DFT results

| compound | space group | system | functional | remark | quadrupolar coupling constant CQ of ¹¹⁵In [MHz] | integrated spin magnetization in the atom's Voronoi volume [electrons] |
|---|---|---|---|---|---|---|
| IGZO | P2/m | Vac_O–Zn_Ga, Ga and Zn ordered in rows, charge 0, spin 1/2, on the O site with 2 Ga and 2 Zn at a mean 1.99 Å, about Cs symmetry, nucleus: In with 6 O at 2.16 to 2.21 Å, 4.86 Å from the atom with the most spin, mean of 2 alike | DD-PBE0 on HSE06 geometries | this charge is never the stable one | 153 | 0.002 |
| bixbyite indium oxide | - | Br_O center, charge +2, spin 1/2, about C1 symmetry, nucleus: In with 4 O at 2.05 to 2.13 Å and 1 Br at 2.48 Å, 2.54 Å from the atom with the most spin | r²SCAN on HSE06 geometries | - | 339 | -0.001 |